Calculated properties

An O atom (bonded to 3 In and 1 Ga; 4.00 Å from the defect) at interstitial H (charge -1; as H on metal; nearest metals Ga at 1.7 Å, In at 2.3 Å, Ga at 2.9 Å, Ga at 3.2 Å and In at 3.3 Å) in indium gallium oxide (amorphous, 3 In per 1 Ga) was studied in DFT-r2SCAN (remark: not checked against measurements; a learned potential made the glass; usually not the lowest form at this charge; without the cell's charged background, about 0.2 eV higher per unit of positive charge; with the core hole its sign may differ), where its O 1s XPS binding energy shift (initial-state approximation) referenced to the mean of all O sites in the defect-free film equals -0.02 eV and its initial-state oxygen 1s core-electron binding energy minus that of the same atom without the defect equals -0.04 eV.
The band of the Al-N stretch of NH2 bonded to Al (mixed with the motion of the slab's own bonds; rock of NH2 bonded to Al; 5 modes per cell) at the reacting site after the step N-H* + HfCl4 → N-HfCl3* + HCl on (NH2 + H)/AlN(10-10) at full coverage (one NH2 atop each surface Al, one H atop each surface N) (lateral cell size 0.9 nm²) was studied in DFT-PBEsol (remark: not checked against measurements; the product may have lower forms; rough, from few k-points), where its sum of the two in-plane components of the infrared intensity per cell equals 190 km/mol.
Within DD-RSH-CAM, the point defect Sn_Mg in ordered Mg0.25Zn0.75Se [P-43m, #215] (ordered phase of the alloy) is found to have a (+2/+1) thermodynamic transition level above the valence band edge of 1.88 eV, a (+2/+1) thermodynamic transition level below the conduction band edge of 1.50 eV, a (+1/0) thermodynamic transition level above the valence band edge of 2.16 eV and a (+1/0) thermodynamic transition level below the conduction band edge of 1.21 eV.
An O atom (neighbours Ga at 1.82 Å (which has 4 O), Ga at 1.85 Å (4 O), In at 2.15 Å (5 O); 3.75 Å from the defect) at an O vacancy (charge +2; the missing O was bonded to 1 In, 1 Ga and 2 Zn; nearest metals Zn at 1.9 Å, Ga at 2.2 Å, In at 2.6 Å, Zn at 2.7 Å and Zn at 3.0 Å) in low-density amorphous InGaZnO4 (4.75 g/cm³) (1 eV line broadening, absolute energy scale set by the measured peak of ZnO) was studied in LAK with a full core hole on r2SCAN geometries (remark: such values missed their lab check; a learned potential made the glass; includes a lasting rearrangement of the glass), where its position of the 5th of 5 absorption peaks at the O K edge equals 547.0 eV.
Within PW6B95-D3(BJ)//ωB97X-D3(BJ), the product complex of the gas-phase protolysis RhCp(CO)2 + HBr → RhBr(CO)2 + CpH (singlet) (remark: not checked against measurements) is found to have a ΔH(298 K) relative to separated reactants of -31.4 kJ/mol.
The point defect Co_Y in cubic yttrium oxide (charge -2, spin 1, on the Y site with 6 O at a mean 2.28 Å, about C1 symmetry, nucleus: Co with 3 O at 2.01 to 2.09 Å, part of the defect and with the most spin) was studied in DFT-HSE06 (remark: not checked against measurements), where its CQ(⁵⁹Co) equals 52.6 MHz and its quadrupole asymmetry parameter equals 0.68.
the reaction RuCl2(CO)3* → RuCl2(CO)2* + CO* on Ru/Si-terminated CsCl-type RuSi(110) precovered with 6.2 CH3 per nm² (simulation cell of 0.97 nm² in the surface plane) was studied in harmonic transition-state theory on rev-vdW-DF2 (remark: this method missed its lab check on clean surfaces' barriers; the surface itself rearranges; the layer rearranges into a higher form than its reference, and a lower one may exist; may be too fast, as any rise to the separated fragments isn't counted), where its log10 of the reactive sticking coefficient at 300 °C, neglecting site blocking by the layer equals -0.6.
an As vacancy near the interface of pseudomorphic Al0.25Ga0.75As on GaAs(001) (0.7 Å into the GaAs from interface 1, site bonded to 4 Ga) was studied in DFT-HSE06 (remark: one site in one model; a metastable level; the defect moves or rebonds away from this site; not converged with the cell's size; this method missed its lab check; includes rebonding), where its vertical charge transition level above the GaAs VBM (charge -2 → -3) equals 1.01 eV, its relaxation energy after the vertical transition from charge -2 to -3 equals 0.28 eV, its vertical charge transition level above the GaAs VBM (charge -3 → -2) equals 0.58 eV, its relaxation energy after the vertical transition from charge -3 to -2 equals 0.15 eV and its ΔQ between the relaxed geometries of charge states -2 and -3 equals 29.8 amu^½ Å.
Within DFT-r2SCAN, an additional C atom in a-WN (one supercell, lowest-energy site, neighbors W 2.04, W 2.11, W 2.17, W 2.23, W 2.25, W 2.31 Å) (remark: a most stable site has a host atom moved to another place, and a lower one may have been missed; a learned potential made the glass) is found to have a Bader atomic charge q(C) of -1.56 e, a partial atomic volume Ω_C (rough estimate) of 5.0 Å³ and a maximum host-atom displacement (N atom) of 2.44 Å.
Within G0W0@ωB97X-D3(BJ)//ωB97X-D3(BJ), gaseous VEt4 (name: tetraethylvanadium) (remark: not checked against measurements) is found to have a negative of the energy of occupied level 7 relative to vacuum, counted from the highest, degenerate levels grouped of 12.7 eV, a negative of the energy of occupied level 8 relative to vacuum, counted from the highest, degenerate levels grouped of 12.9 eV, a negative of the energy of occupied level 9 relative to vacuum, counted from the highest, degenerate levels grouped of 13.1 eV, a negative of the energy of occupied level 10 relative to vacuum, counted from the highest, degenerate levels grouped of 14.2 eV, a negative of the energy of occupied level 11 relative to vacuum, counted from the highest, degenerate levels grouped of 14.5 eV and a negative of the energy of occupied level 12 relative to vacuum, counted from the highest, degenerate levels grouped of 15.1 eV.
the short-circuited Pt/o-Hf0.5Zr0.5O2/Pt heterostructure (polar Pca2_1 phase, all layers (111)-oriented) (6 cation planes thick, ordered alloy, fcc Pt strained to fit the film, abrupt single-domain model, polarization counted from cubic fluorite, with 1/2 O removed for each outermost cation at its top interface) was studied in r2SCAN+rVV10 (remark: not checked against measurements; an electrode reconstructed), where its polarisation-induced change in mean electron barrier Δφn (both interfaces, up state minus down state) equals 0.06 eV, its energy difference between polarization states (up minus down) equals 0.01 J/m² and its top-electrode bias that makes the up and down polarization states degenerate, to first order equals -0.01 V.
The recoil ejection of SiF from the surface of Si(111) with an on-top Cl monolayer (one per top Si) in which F replaces Cl at an areal density of 0.9 nm⁻² (entire SiF fragment knocked perpendicularly away from the surface, initially held by 3 Si–Si bonds with its Si atom 2.07 Å lower than the highest atom, lateral cell area 1.15 nm², 0 K) was studied in PBEsol on r2SCAN geometries (remark: the same calculation in r2SCAN missed its lab check on differences between elements' cohesive energies), where its energy cost of removing a neutral SiF group with both fragment and surface held rigid equals 5.97 eV.
Within r2SCAN on HSE06 geometries, Y on Hf's site next to interstitial H in HfSiO4 [I41/amd] (charge +1, spin 1/2, about C1 symmetry, nucleus: Si with 4 O at 1.60 to 1.68 Å, 1.68 Å from the atom with the most spin) (remark: the isotropic part lacks core polarization) is found to have a ²⁹Si a_iso of 20.0 MHz and an axial component b of the ²⁹Si hyperfine tensor (A∥ = a + 2b) of -0.44 MHz.
Within r2SCAN-D4//rev-vdW-DF2, solid Zn(C11H11N2)2 (C11H11N2 has SMILES Cc1cc(C)c(-c2ccccn2)[n-]1) (molecular solid crystallizing in P-1, primitive cell containing 4 formula units) (remark: the same calculation in rev-vdW-DF2 missed its lab check on differences between like compounds) is found to have a static-lattice sublimation energy of 149.1 kJ/mol, a sublimation enthalpy at 298 K from the static energy with a −2RT correction of 144.1 kJ/mol and a D4 dispersion correction to the static sublimation energy of 97.2 kJ/mol.
The point defect Pd_Ta in ferroelectric lithium tantalate [R3c, #161] (Δμi = 0 for all elements, relative to the elemental phases) was studied in DFT-HSE06 (remark: a hybrid suits this metal reservoir poorly; not checked against measurements), where its defect formation energy with EF halfway between the VBM and CBM equals 10.24 eV, its thermodynamically stable charge state at EF = E_VBM + Eg/2 equals -1 e, its formation energy E_f of the defect with charge +2 for a Fermi level at the top of the valence band equals 9.51 eV, its formation energy E_f of the defect with charge +1 for a Fermi level at the top of the valence band equals 10.53 eV, its formation energy E_f of the defect with charge 0 for a Fermi level at the top of the valence band equals 11.72 eV and its formation energy E_f of the defect with charge -1 for a Fermi level at the top of the valence band equals 12.96 eV.
Within harmonic transition-state theory on RPBE//rev-vdW-DF2, I elimination from adsorbed SiH2I2 to adsorbed SiH2I on Si-terminated TaSi2(10-12) already carrying 6.5 I/nm² (simulation cell of 1.53 nm² in the surface plane) (remark: the surface itself rearranges; an adsorbed state may be short-lived; it may split as it lands; the barrier may be far too high, as the path may not begin at the reactant's lowest pose; the layer rearranges into a higher form than its reference, and a lower one may exist; the search may have missed a lower arrangement of the layer; the reactant is unbound in this method, so this means little) is found to have a log10 of the forward rate constant in s⁻¹ at 200 °C of -24.9, a log10 of the forward rate constant in s⁻¹ at 300 °C of -18.5 and a log10 of the forward rate constant in s⁻¹ at 400 °C of -13.9.